Simulation summary

PbSi7 (P-43m) was studied in r2SCAN+rVV10, where its elongation ratio of the Wulff shape equals 1, its flatness of the equilibrium crystal shape equals 1, its proportion of the equilibrium particle surface occupied by the dominant facet type equals 40 %, its surface energy weighted by Wulff facet area fractions equals 1.25 J m-2, its energy of formation of a 5 nm nanocrystal equals 0.384 eV per atom and its Wulff shape sphericity Ψ equals 0.98. Within r2SCAN+U, RbBrF4 (I4/mcm) is found to have an elongation ratio of the Wulff shape of 1.391, a flatness of the equilibrium crystal shape of 1, a proportion of the equilibrium particle surface occupied by the dominant facet type of 57 %, a surface energy weighted by Wulff facet area fractions of 0.16 J m-2, an energy of formation of a 5 nm nanocrystal of -1.727 eV per atom and a Wulff shape sphericity Ψ of 0.89. Within r2SCAN+rVV10, the Ca-Pd-In compound Ca₂Pd₂In (#15) is found to have an elongation ratio of the Wulff shape of 1.07, a flatness of the equilibrium crystal shape of 1.01, a proportion of the equilibrium particle surface occupied by the dominant facet type of 17 %, a surface energy weighted by Wulff facet area fractions of 1.087 J m-2, an energy of formation of a 5 nm nanocrystal of -0.558 eV per atom and a Wulff shape sphericity Ψ of 0.96. Within r2SCAN+rVV10, the cesium yttrium cadmium selenide CsYCdSe₃ (#63) is found to have an elongation ratio of the Wulff shape of 1.11, a flatness of the equilibrium crystal shape of 1.368, a proportion of the equilibrium particle surface occupied by the dominant facet type of 39 %, a surface energy weighted by Wulff facet area fractions of 0.46 J m-2, an energy of formation of a 5 nm nanocrystal of -1.492 eV per atom and a Wulff shape sphericity Ψ of 0.88. the Gd-Co-Ga compound GdCoGa₂ (#65) was studied in r2SCAN meta-GGA, where its elongation ratio of the Wulff shape equals 1.16, its flatness of the equilibrium crystal shape equals 1.05, its surface energy weighted by Wulff facet area fractions equals 1.40 J m-2, its energy of formation of a 5 nm nanocrystal equals -0.305 eV per atom and its Wulff shape sphericity Ψ equals 0.94. Within r2SCAN meta-GGA, Mn₅GeB₂ (#140) is found to have an elongation ratio of the Wulff shape of 1, a flatness of the equilibrium crystal shape of 1.16, a proportion of the equilibrium particle surface occupied by the dominant facet type of 34 %, a surface energy weighted by Wulff facet area fractions of 1.91 J m-2, an energy of formation of a 5 nm nanocrystal of -0.100 eV per atom and a Wulff shape sphericity Ψ of 0.97. Within r2SCAN+rVV10, the strontium manganese arsenide Sr₂MnAs₂ (#72) is found to have an elongation ratio of the Wulff shape of 1.13, a flatness of the equilibrium crystal shape of 1.261, a proportion of the equilibrium particle surface occupied by the dominant facet type of 31 %, a surface energy weighted by Wulff facet area fractions of 0.82 J m-2, an energy of formation of a 5 nm nanocrystal of -1.007 eV per atom and a Wulff shape sphericity Ψ of 0.92. the Mg-Co compound MgCo (#227) was studied in r2SCAN meta-GGA, where its elongation ratio of the Wulff shape equals 1, its flatness of the equilibrium crystal shape equals 1, its surface energy weighted by Wulff facet area fractions equals 1.224 J m-2, its energy of formation of a 5 nm nanocrystal equals 0.193 eV per atom and its Wulff shape sphericity Ψ equals 0.92. Within r2SCAN+rVV10, the calcium gallium iodide CaGa₂I₆ (#146) is found to have an elongation ratio of the Wulff shape of 1. Within r2SCAN meta-GGA, orthorhombic BaSi2 (Pnma) is found to have an elongation ratio of the Wulff shape of 1.015, a flatness of the equilibrium crystal shape of 1.02, a proportion of the equilibrium particle surface occupied by the dominant facet type of 26 %, a surface energy weighted by Wulff facet area fractions of 0.52 J m-2, an energy of formation of a 5 nm nanocrystal of -0.335 eV per atom and a Wulff shape sphericity Ψ of 0.95. Within r2SCAN meta-GGA, the titanium niobium aluminum carbide TiNbAlC (#164) is found to have an elongation ratio of the Wulff shape of 1.14, a flatness of the equilibrium crystal shape of 1, a proportion of the equilibrium particle surface occupied by the dominant facet type of 40 %, a surface energy weighted by Wulff facet area fractions of 2.30 J m-2, an energy of formation of a 5 nm nanocrystal of -0.434 eV per atom and a Wulff shape sphericity Ψ of 0.93. the niobium boride Nb₃B₂ (#127) was studied in r2SCAN meta-GGA, where its elongation ratio of the Wulff shape equals 1, its flatness of the equilibrium crystal shape equals 1.04, its proportion of the equilibrium particle surface occupied by the dominant facet type equals 36 %, its surface energy weighted by Wulff facet area fractions equals 3.13 J m-2, its energy of formation of a 5 nm nanocrystal equals -0.404 eV per atom and its Wulff shape sphericity Ψ equals 0.96. Within r2SCAN+rVV10, the lanthanum platinum germanide La₂PtGe (#11) is found to have an elongation ratio of the Wulff shape of 1, a flatness of the equilibrium crystal shape of 1.13, a proportion of the equilibrium particle surface occupied by the dominant facet type of 27 %, a surface energy weighted by Wulff facet area fractions of 0.998 J m-2, an energy of formation of a 5 nm nanocrystal of -0.857 eV per atom and a Wulff shape sphericity Ψ of 0.90. YMoO3 (Pnma) was studied in r2SCAN+U, where its elongation ratio of the Wulff shape equals 1.01, its flatness of the equilibrium crystal shape equals 1.04, its proportion of the equilibrium particle surface occupied by the dominant facet type equals 53 %, its surface energy weighted by Wulff facet area fractions equals 1.66 J m-2, its energy of formation of a 5 nm nanocrystal equals -2.802 eV per atom and its Wulff shape sphericity Ψ equals 0.94. the rubidium molybdenum telluride RbMo₃Te₃ (#176) was studied in r2SCAN+rVV10, where its elongation ratio of the Wulff shape equals 3.31, its flatness of the equilibrium crystal shape equals 1, its surface energy weighted by Wulff facet area fractions equals 0.375 J m-2, its energy of formation of a 5 nm nanocrystal equals -0.488 eV per atom and its Wulff shape sphericity Ψ equals 0.79. Within r2SCAN meta-GGA, double perovskite OsBa₂LiO₆ is found to have an elongation ratio of the Wulff shape of 1, a flatness of the equilibrium crystal shape of 1, a proportion of the equilibrium particle surface occupied by the dominant facet type of 57 %, a surface energy weighted by Wulff facet area fractions of 0.666 J m-2, an energy of formation of a 5 nm nanocrystal of -2.182 eV per atom and a Wulff shape sphericity Ψ of 0.91.